First-principles data

Crystal  System  Method  Remark  Result
low-density a-InGaZnO4 (ρ = 4.75 g/cm³)  O atom (neighbours Zn at 1.96 Å (which has 4 O), In at 2.11 Å (5 O), In at 2.13 Å (5 O), Zn at 2.32 Å (4 O)), no defects, quench #3, broadening = 1 eV, energy calibrated to expt. ZnO peak  r2SCAN with a full core hole  not checked against measurements; a learned potential made the glass  peak cross-section of the O K-edge absorption (1st of 2 peaks) 1.03 Mb; peak cross-section of the O K-edge absorption (2nd of 2 peaks) 0.36 Mb
amorphous In-Zn-O with In:Zn = 1:3  In atom (with a share of the trapped electrons; neighbours O at 2.09, 2.22, 2.25 and 2.47 Å; nearest metal Zn at 2.91 Å; 3.88 Å from the defect) at an O vacancy holding one H (charge -1; as H on metal; the missing O was bonded to 1 In and 3 Zn; nearest metals Zn at 2.0 Å, Zn at 2.1 Å, Zn at 2.4 Å, In at 2.5 Å and Zn at 3.1 Å)  LAK on r2SCAN geometries  such values missed their lab check, which had only other elements; a learned potential made the glass; it may ionize in a larger cell; metals trap two of the electrons, and in HSE06 such forms are almost never as stable as charge +1; includes a lasting rearrangement of the glass  quadrupole coupling C_Q of ¹¹⁵In -268 MHz; field-gradient asymmetry η 0.67